Simulation summary

| formula | space group | system | theory | result |
|---|---|---|---|---|
| InHBrI | R3m | lattice fixed to that of YHBrI | r2SCAN+D3(BJ) | wavenumber of the lowest-lying optical phonon at the Brillouin zone centre (negative if imaginary) -114.5 cm⁻¹ |
| Zn2Pt4Mg2B | I4/mmm | - | PET-OMAD-S (machine-learned potential) | wavenumber of the lowest-lying optical phonon at the Brillouin zone centre (negative if imaginary) 68.58 cm⁻¹ |
| AlTe | Fm-3m | -0.75% [001] uniaxial strain | PET-OMAD-S (machine-learned potential) | wavenumber of the lowest-lying optical phonon at the Brillouin zone centre (negative if imaginary) 155.9 cm⁻¹ |
| Ni5Ta | P-62m | -1.5% [0001] uniaxial strain | r2SCAN | wavenumber of the lowest-lying optical phonon at the Brillouin zone centre (negative if imaginary) 144.1 cm⁻¹ |
| ordered CdS0.25Se0.5Te0.25 | R3m | - | PBEsol | wavenumber of the lowest-lying optical phonon at the Brillouin zone centre (negative if imaginary) 23.89 cm⁻¹ |
| Cd2Sn2As2BiSb | C2 | at 0.5 GPa | SevenNet-l3i5+D3(BJ) (machine-learned potential) | wavenumber of the lowest-lying optical phonon at the Brillouin zone centre (negative if imaginary) 29.20 cm⁻¹ |
| Pd2LaMgLi | I-4m2 | +1.6% uniaxial deformation along [100], cell otherwise fixed | r2SCAN | wavenumber of the lowest-lying optical phonon at the Brillouin zone centre (negative if imaginary) 78.02 cm⁻¹ |
| InAl2AsBi2 | P3m1 | - | PET-MAD-S 1.6 (machine-learned potential) | wavenumber of the lowest-lying optical phonon at the Brillouin zone centre (negative if imaginary) 31.83 cm⁻¹ |
| BeLiAs | P-6m2 | - | PET-MAD-S 1.6 (machine-learned potential) | wavenumber of the lowest-lying optical phonon at the Brillouin zone centre (negative if imaginary) -301.6 cm⁻¹ |
| Rh10ScZr | C2/m | -2.25% uniaxial deformation along [100], cell otherwise fixed | PBEsol | wavenumber of the lowest-lying optical phonon at the Brillouin zone centre (negative if imaginary) 97.14 cm⁻¹ |
| Ta4Ti | R-3m | (0001) in-plane biaxial strain of -2.4% | EAM (force field) | wavenumber of the lowest-lying optical phonon at the Brillouin zone centre (negative if imaginary) 104.8 cm⁻¹ |
| Zr2La2O5S2 | I4/mmm | at a pressure of 6 GPa | HSE06 | wavenumber of the lowest-lying optical phonon at the Brillouin zone centre (negative if imaginary) 53.98 cm⁻¹ |
| Ca3InO | Pm-3m | - | PBEsol | wavenumber of the lowest-lying optical phonon at the Brillouin zone centre (negative if imaginary) 115.9 cm⁻¹ |
| AcCsO2 | P63/mmc | - | r2SCAN | wavenumber of the lowest-lying optical phonon at the Brillouin zone centre (negative if imaginary) 25.05 cm⁻¹; average electronic part of the relative permittivity 3.704; directionally averaged long-wavelength refractive index 1.925 |
| NiPdGe | P4/nmm | (110) in-plane biaxial strain of -1.5% | HSE06 | wavenumber of the lowest-lying optical phonon at the Brillouin zone centre (negative if imaginary) 103.8 cm⁻¹ |
| Rh2Cu3Al3 | P-62m | - | PBEsol | wavenumber of the lowest-lying optical phonon at the Brillouin zone centre (negative if imaginary) 71.13 cm⁻¹; ab-plane electron-phonon resistivity at 300 K 11.43 μΩ·cm; 300 K lattice-scattering resistivity along c 14.91 μΩ·cm; electron-phonon interaction constant lambda 0.288; electron mean free path (EMFP) at 300 K 10.87 nm |
| anti-NiAs-type NbN | - | +1.5% uniaxial deformation along [1-100], cell otherwise fixed | HISS | wavenumber of the lowest-lying optical phonon at the Brillouin zone centre (negative if imaginary) 178.7 cm⁻¹ |
| Nb8AsP7 | Cmm2 | -0.8% biaxial strain in the (010) plane | PBEsol | wavenumber of the lowest-lying optical phonon at the Brillouin zone centre (negative if imaginary) 94.25 cm⁻¹ |
| ZnMn2SnO6 | R3 | - | PET-OMat-S (machine-learned potential) | wavenumber of the lowest-lying optical phonon at the Brillouin zone centre (negative if imaginary) 113.1 cm⁻¹ |
| NiAuSn | I4/mmm | -0.75% uniaxial strain along [100] | PBEsol | wavenumber of the lowest-lying optical phonon at the Brillouin zone centre (negative if imaginary) 62.46 cm⁻¹ |
| Na3H2At | I4/mmm | (001) in-plane biaxial strain of +1% | PBEsol | wavenumber of the lowest-lying optical phonon at the Brillouin zone centre (negative if imaginary) 62.00 cm⁻¹; average electronic part of the relative permittivity 3.834; directionally averaged long-wavelength refractive index 1.958; optical birefringence (extraordinary minus ordinary) 0.018 |
| Zn2Pd2MgBa | P-3m1 | (11-20) in-plane biaxial strain of +0.5% | r2SCAN | wavenumber of the lowest-lying optical phonon at the Brillouin zone centre (negative if imaginary) 58.63 cm⁻¹ |
| SnSi6C | P3m1 | - | GFN1-xTB (tight binding) | wavenumber of the lowest-lying optical phonon at the Brillouin zone centre (negative if imaginary) -37.68 cm⁻¹ |
| BaMgB2O5 | C2 | -0.5% biaxial strain in the (100) plane | HSE12s | wavenumber of the lowest-lying optical phonon at the Brillouin zone centre (negative if imaginary) 109.8 cm⁻¹ |
| kesterite SnZnAg2Te4 | - | - | PET-OMat-S (machine-learned potential) | wavenumber of the lowest-lying optical phonon at the Brillouin zone centre (negative if imaginary) 29.34 cm⁻¹ |
| ordered Cd0.5Hg0.5Se | R3m | - | r2SCAN+rVV10 | wavenumber of the lowest-lying optical phonon at the Brillouin zone centre (negative if imaginary) 18.41 cm⁻¹ |
| AgYSrSe3 | Cmcm | - | PET-MAD-S 1.6 (machine-learned potential) | wavenumber of the lowest-lying optical phonon at the Brillouin zone centre (negative if imaginary) 42.60 cm⁻¹ |
| Au4Ti | I4/m | +0.75% [100] uniaxial strain | PBEsol | wavenumber of the lowest-lying optical phonon at the Brillouin zone centre (negative if imaginary) 71.56 cm⁻¹ |
| Cu3N | P6322 | - | MACE-MPA-0 (machine-learned potential) | wavenumber of the lowest-lying optical phonon at the Brillouin zone centre (negative if imaginary) 78.42 cm⁻¹ |
| Pd3In | Pm-3m | +1% uniaxial strain along [001] | HSE06 | wavenumber of the lowest-lying optical phonon at the Brillouin zone centre (negative if imaginary) 115.3 cm⁻¹ |
| CdPb4S3Se2 | R3m | - | PBEsol | wavenumber of the lowest-lying optical phonon at the Brillouin zone centre (negative if imaginary) 34.95 cm⁻¹ |
| Sc2H2IBr3 | P3m1 | - | rVV10 | wavenumber of the lowest-lying optical phonon at the Brillouin zone centre (negative if imaginary) 18.90 cm⁻¹ |